Q: What does TASK give for near-interface N_O in an a-Al2O3/a-InGa3Zn2O8 stack (6.3 Å into the amorphous InGa3Zn2O8 from interface 1, at a site bonded to 1 Ga + 2 In + 1 Zn) (remark: one site in one model; shallow levels aren't counted; includes a wider rearrangement of the stack; a lower state of another sort isn't counted; a more oxidized form may be more stable)?
A: The stable charge state q at EF = EV (amorphous InGa3Zn2O8) is 5 e and the stable charge state with the Fermi level at the conduction band minimum of a-InGa3Zn2O8 is -1 e.